## amorphous In-Ga-Zn oxide (In:Ga:Zn = 5:1:6), In atom (neighbours O at 2.08, 2.13, 2.15, 2.15, 2.26 and 2.37 Å; nearest metal Zn at 3.03 Å; 3.13 Å from the defect) at interstitial H (charge 0; as H on metal; nearest metals Zn at 1.7 Å, In at 2.5 Å, Zn at 3.1 Å, In at 3.1 Å and In at 3.3 Å)
HSE06 on r2SCAN geometries results
remark: a learned potential made the glass; the structure isn't a minimum in HSE06; this form is never the stable one in HSE06
net s spin on the atom (in its PAW sphere): -0.002 electrons
net p spin on the atom (in its PAW sphere): -0.002 electrons
net d spin on the atom (in its PAW sphere): 0.000 electrons

## short-circuited Mo(110)/Pca2_1-Hf₀.₅Zr₀.₅O₂(001)/Mo(110) heterostructure, 8 cation planes thick, ordered alloy, at +1% biaxial strain, bcc Mo strained to fit the film, abrupt single-domain model, polarization counted from cubic fluorite, planes counted from the interface that the polarization points away from
r2SCAN+rVV10 results
remark: not checked against measurements
mean cation Bader charge in cation plane 1: 2.44 e
mean cation Bader charge in cation plane 2: 2.67 e
mean cation Bader charge in cation plane 3: 2.67 e
mean cation Bader charge in cation plane 4: 2.67 e
mean cation Bader charge in cation plane 5: 2.67 e
mean cation Bader charge in cation plane 6: 2.67 e

## pair of neutral Be and Mg atoms in vacuum, lowest-energy state found, classical scattering from the repulsive branch, as a function of c.m. collision energy
scalar-relativistic MP2 results
remark: not checked against measurements; less sure, as one determinant describes the pair poorly
momentum-transfer cross section (at 100 eV): 1.47 Å²
momentum-transfer cross section (at 300 eV): 0.702 Å²
momentum-transfer cross section (at 1000 eV): 0.245 Å²
momentum-transfer cross section (at 3000 eV): 0.0763 Å²

## CoAl in Pm3̄m, No. 221, V_Co–B complex, 8 Al and 6 Co around the boron atom
RPBE on rescaled r2SCAN geometries results
remark: not checked against measurements; run without spin, though r2SCAN would give the crystal moments
binding energy of interstitial B to the vacancy (positive if they attract, without zero-point energy): 1.03 eV
binding energy of interstitial B to the vacancy (positive if they attract, with zero-point energy from r2SCAN): 1.13 eV

## PtSi deposition on the Si-terminated (011) face of PtSi (indexed with b < a < c) by thermal ALD with successive exposures to Pt(CH₃)₂(CO)₂ and SiH₃CH₃, doses: 10 Pa for 2 s then 100 Pa for 10 s, with 5 s purges
a mean-field microkinetic model on r2SCAN+rVV10//rev-vdW-DF2 (worse than guessing on published processes) results
remark: this model missed its lab check; growth from the precursor alone may be false; the model has no sink for the precursor's carbon, so any that stays limits growth; saturation is unsure, as dense layers rebuild the surface; no growth of PtSi, with solid C favoured; that may be false, as this functional puts deposition too far uphill
net Pt growth per cycle (100 °C): 0.00 atoms/nm²
net Si growth per cycle (100 °C): 0.00 atoms/nm²
net Pt growth per cycle (200 °C): 0.00 atoms/nm²
net Si growth per cycle (200 °C): 0.00 atoms/nm²

## gaseous SnH(NH2)3, name: triamidohydridotin
r2SCAN-D4//ωB97X-D3(BJ) results
remark: not checked against measurements; the ion is at best metastable
adiabatic electron affinity: 0.10 eV
anion vertical detachment energy: 1.37 eV

## clean W(110), reaction [CH3S]* + Hf(NMe2)4 → NMe2* + [CH3S]Hf(NMe2)3 (Hf(NMe2)4 = tetrakis(dimethylamido)hafnium) at a full inhibitor layer of methanethiol (bound by MeSH → CH3S* + ½ H2; 8.1 per nm²), less one molecule per cell,, 1.48 nm² slab cell, gas phase at 10 Pa
transition-state theory on r2SCAN+rVV10 results
remark: not checked against measurements; an inhibitor lifts off the surface, over an unknown barrier; from a constrained structure, not a true saddle; the final products' energy is unknown; the reference layer relaxed to a lower form; with estimated vibrations
log10 of the net rate per site in s⁻¹, ignoring competing reactions (150 °C): -37.3
log10 of the net rate per site in s⁻¹, ignoring competing reactions (250 °C): -31.5
log10 of the net rate per site in s⁻¹, ignoring competing reactions (350 °C): -27.5

## gaseous C4H7 (SMILES [CH]1CCC1)
ωB97M-V//ωB97X-D3(BJ) results
remark: not checked against measurements
adiabatic ionization energy: 6.85 eV

## one added water molecule (whole or as two hydroxyls) in amorphous In-Zn oxide (In:Zn = 1:1), at a site beside a void where it rests at charge 0 as two hydroxyls, with O bonded to Zn at 1.98 Å, Zn at 2.08 Å, In at 2.32 Å, and O bonded to Zn at 2.03 Å, Zn at 2.03 Å, In at 2.24 Å, Fermi level at the conduction band minimum, against water vapour
r2SCAN meta-GGA results
remark: a learned potential made the glass; not checked against measurements, and a related check on crystals missed; without dispersion; one site in one model; includes a lasting rearrangement of the glass
formation energy (charge 0): -1.80 eV

## In-Ga-Zn oxide (amorphous, 2:1:2 metal atomic ratio), Ga atom (bonded to 5 O; 3.49 Å from the defect) at an O vacancy holding two H (charge +2; as one H on metal and a hydroxyl; the missing O was bonded to 2 In, 1 Ga and 1 Zn; nearest metals Zn at 1.9 Å, In at 2.2 Å, Ga at 2.4 Å, In at 2.6 Å and Zn at 3.2 Å)
r2SCAN meta-GGA results
remark: such values missed their lab check; a learned potential made the glass; the sign means little, as η is near 1
quadrupole coupling C_Q of ⁷¹Ga: 24.9 MHz
field-gradient asymmetry η: 0.98

## clean C54-TiSi₂(001), surface Ti atom (bonded to 7 Si, and to F of the adsorbate; 0.1 Å above the adsorbate-free surface's top heavy atom; one of 3 alike) beside reacted WF6 (split into F4W (on Si and Ti), F (on Si and Ti) and F (on Ti)), surface coverage 0.64 nm⁻²
RPBE ΔSCF on r2SCAN+rVV10 geometries results
remark: its lab check passed, but had no case like this; the thin slab distorts; the surface is metastable, as it has a lower form; other products may be lower
core-level Ti 2p3/2 binding-energy shift (relative to the substrate's own line): 0.92 eV

## the gas-phase reaction BiMe2(NiPr2) → BiMe2 + NiPr2
ωB97M(2)//PBE0-D3(BJ) results
remark: not checked against measurements
bond dissociation enthalpy at 298 K: 181.8 kJ/mol

## a single Mo adatom on one layer of pseudomorphic Mo on Ta(110)
r2SCAN+rVV10 results
remark: the added element's arrangement is assumed
distance to the nearest Mo atom (at the easiest hop's saddle): 2.31 Å
height above the clean surface's outermost atom (at the easiest hop's saddle): 1.76 Å
Bader charge (at the easiest hop's saddle): -0.10 e
magnitude of its Hirshfeld spin moment (at the easiest hop's saddle): 0.00 μB

## aminated monoclinic HfO₂(001) with bridging NH₂ at 3.8 per nm² and bridging OH at 3.8 per nm², etch step *Hf + *NH2 + HBr(g) → *Hf-Br + NH3(g) (HBr turning NH2 into NH3), A = 1.06 nm² per surface cell
rev-vdW-DF2//r2SCAN+rVV10 results
remark: not checked against measurements; a better way to the gas may need less; the surface is metastable, as it has a lower form
desorption energy of the gaseous product: 1.05 eV

## reaction IrClBr₂(g) + e⁻ → IrBr₂(g) + Cl⁻(g)
CCSD(T)//ωB97X-D3(BJ) results
remark: not checked against measurements
thermochemical threshold energy at 0 K: -1.03 eV

## WSi₂ in I4/mmm, No. 139, substrate-free layer, 1.17 nm thick, parallel to the (001) plane, 9 atomic planes, Si termination top and bottom, bulk-truncated d_12(Si–W) = 1.29 Å, 300 K, I ∥ [010]
PBEsol on rescaled r2SCAN geometries results
remark: not checked against measurements
ballistic conductance per width (Fermi level shifted by -0.2 eV): 7.75 G₀/nm
ballistic conductance per width (Fermi level shifted by -0.1 eV): 5.92 G₀/nm
ballistic conductance per width (Fermi level shifted by +0.1 eV): 8.06 G₀/nm
ballistic conductance per width (Fermi level shifted by +0.2 eV): 9.14 G₀/nm

## INT2 for Si–O cleavage by H₂SO₄ in the SiO₂ cluster model SiF₃-OSi(OH)₃ in aqueous solution, 3 further explicit waters, etchant at 1 mol/L, its parts already together, associative path; at this point: adduct
B3LYP-D4/C-PCM results
Si-O distance (bond to the leaving group): 1.717 Å

## layered hexagonal GaN doped with 33.3 cat% Sc, held flat, in-plane cell vectors of the wurtzite phase's (0001) plane scaled by +1% biaxial strain, one special quasi-random Ga₃₂Sc₁₆N₄₈ cell
DFT-LDA results
remark: not checked against measurements
lattice constant a: 3.302 Å
lattice constant c: 4.692 Å

## low-density amorphous InGaZnO₄ (5.24 g/cm³), Ga atom (neighbours O at 1.89, 1.89, 1.97 and 2.01 Å; H at 1.62 Å; nearest metal Zn at 2.93 Å; 1.62 Å from the defect) at interstitial H (charge -1; as H on metal; nearest metals Ga at 1.6 Å, Zn at 2.4 Å, Zn at 2.4 Å, Zn at 2.8 Å and In at 3.0 Å)
LAK on r2SCAN geometries results
remark: such values missed their lab check; a learned potential made the glass; usually not the lowest form at this charge
quadrupole coupling C_Q of ⁷¹Ga: -22.5 MHz
field-gradient asymmetry η: 0.60

## thermal-mode ALD of CoSi, step 1 Co(CH₂CHCH₂)(CO)₃, step 2 SiH₂I₂, on the CoSi(100) growth surface with both Co and Si in the terminating layer, doses: 10 Pa for 2 s then 100 Pa for 10 s, with 5 s purges
a mean-field microkinetic model on r2SCAN+rVV10//rev-vdW-DF2 (worse than guessing on published processes) results
remark: this model missed its lab check; growth from the precursor alone may be false; the model has no sink for the precursor's carbon, so any that stays limits growth; some by-products' volatility is assumed; the slab's lower magnetic state isn't used; no growth of CoSi, with solid SiC favoured; that may be false, as this functional puts deposition too far uphill
net Co growth per cycle (100 °C): 0.096 atoms/nm²
net Si growth per cycle (100 °C): 0.19 atoms/nm²

## activated complex in the gas-phase protolytic reaction between Si(CH₃)₄ and HCOOH that yields Si(CH₃)₃(OCHO) and CH₄, on the singlet surface
ωB97X-D3(BJ) results
magnitude of the imaginary frequency: 1076 cm-1
Si-H distance (additional bond between the two reactants): 2.06 Å
Si-H Mayer bond order (additional bond between the two reactants): 0.12
total Hirshfeld charge on the first reactant's atoms: 0.17 e

## MoO₂Cl₂/Si₃H₈ thermal ALD of Mo₃Si (MoO₂Cl₂ dosed first) on Si-terminated Mo₃Si(110), doses: 10 Pa for 2 s then 100 Pa for 10 s, with 5 s purges
a mean-field microkinetic model on optB88-vdW//rev-vdW-DF2 (worse than guessing on published processes) results
remark: this model missed its lab check; some by-products' volatility is assumed; saturation is unsure, as dense layers rebuild the surface; no growth of Mo3Si, with solid SiO2 favoured; that may be false, as this functional puts deposition too far uphill
net Mo growth per cycle (200 °C): 0.00 atoms/nm²
net Si growth per cycle (200 °C): 0.00 atoms/nm²
net Mo growth per cycle (300 °C): 0.00 atoms/nm²
net Si growth per cycle (300 °C): 0.00 atoms/nm²
net Mo growth per cycle (400 °C): 0.00 atoms/nm²
net Si growth per cycle (400 °C): 0.00 atoms/nm²

## a-Al₂O₃ slab with 7.2 surface OH per nm², reaction O-H* + MoO2Cl2 → O-MoO2Cl* + HCl at a full inhibitor layer of methanesulfonic acid (bound by MeSO3H + OH* → CH3SO3* + H2O; 3.6 per nm²), less one molecule per cell,, 1.11 nm² slab cell, gas phase at 10 Pa
transition-state theory on r2SCAN+rVV10 results
remark: not checked against measurements; one patch of a glass that a learned potential made; the slab has a lower form; with estimated vibrations
log10 of the net rate per site in s⁻¹, ignoring competing reactions (250 °C): -0.7
log10 of the net rate per site in s⁻¹, ignoring competing reactions (400 °C): -0.7
log10 of the net rate per site in s⁻¹, ignoring competing reactions (550 °C): -0.6

## amorphous In-Ga-O with In:Ga = 1:1, O atom (bonded to 3 In and 1 Ga at 1.82 to 2.39 Å), melt-quench model no. 2, without defects
LAK on r2SCAN geometries results
remark: such values missed their lab check; a learned potential made the glass; the sign means little, as η is near 1
quadrupole coupling C_Q of ¹⁷O: 1.55 MHz